DFT results

kesterite Ag2ZnGeSe4, Tm replacing Ag, site 2c at 0 0.5 0.25; r2SCAN with HSE06 band edges (remark: further charges may be stable); zero-phonon line for hole capture in charge state 0: 1.02 eV; Franck–Condon relaxation energy on hole trapping by the 0 charge state: 0.38 eV; average vibrational quantum for hole capture by a center of charge 0: 17 meV; lower bound to the Huang-Rhys S factor for hole capture at a centre in charge state 0: 22.4; classical barrier for nonradiative hole capture in charge state 0: 0.27 eV; emission peak energy for radiative hole capture in charge state 0: 0.64 eV
ordered ZnSe₀.₅S₀.₅ (space group P3m1), Li_Zn, 1a position (0, 0, 0), optimal growth conditions for forming this defect; r2SCAN with HSE06 band edges; defect formation energy at mid-gap: -0.30 eV